Calculated properties

tetragonal CoAl₃ (100) surface (P4₂/mnm, #136), 12.4 Å thick film by OFR2 -> density of states N(E) averaged over approximately EF ± 0.2 eV 0.490 states/eV per atom
trigonal Ba₂SrRuSb₂O₆ (P3̄m1, #164) by BLYP -> density of states N(E) averaged over approximately EF ± 0.4 eV 0.345 states/eV per atom